DFT (PBEsol) gives a single adsorbed Ru atom at a B step on Ru(0001) with a triangular microfacet and an ordered Al in every third edge site (remark: functionals disagree on its spin; the added element's arrangement is assumed) a distance to the nearest Ru atom at the step's foot of 2.47 Å, a Bader charge at the step's foot of -0.06 e and an absolute value of the Hirshfeld magnetic moment at the step's foot of 0.00 μ_B.
r2SCAN meta-GGA gives a vacancy of O next to interstitial H in bixbyite In2O3 (Ia-3) (net spin 1 μB at charge +2 and 0 μB at charge +1, in a metastable form at charge +2) (remark: one charge is never the lowest (negative U); the pair isn't bound at some charges; this method missed its lab check) an ε(2+/1+) − Ev of 0.79 eV and an Ec − ε(2+/1+) of 0.87 eV.
PBEsol ΔSCF on r²SCAN+rVV10 geometries predicts that a surface Ru atom (bonded to 6 Al and 4 Ru, and to 2 C of the adsorbate; 0.2 Å above the adsorbate-free surface's top heavy atom) beside intact adsorbed W(CO)6 on clean RuAl(110) (coverage 1.00 per nm²) (remark: its lab check passed, but had no case like this; its calibration, in a metal, may not carry over; at best metastable, as a reacted form is lower) has a Ru 3d5/2 binding energy (referenced to the Fermi level, calibrated to one measured line) of 279.24 eV.
r²SCAN ΔSCF gives a Zn atom (neighbours O at 1.94, 1.96 and 2.07 Å; H at 1.62 Å; nearest metal Zn at 2.67 Å; 1.62 Å from the defect) at interstitial H (charge -1; as H on metal; nearest metals Zn at 1.6 Å, Zn at 1.7 Å, Ga at 2.7 Å, In at 2.9 Å and In at 3.3 Å) in a-InGaZnO4 (cooling rate 3 K/ps) (remark: not checked against measurements; a learned potential made the glass; usually not the lowest form at this charge; without the cell's charged background, about 0.2 eV higher per unit of positive charge) a Zn 2p core-level shift (CLS) from the mean Zn binding energy in the pristine film of 0.14 eV.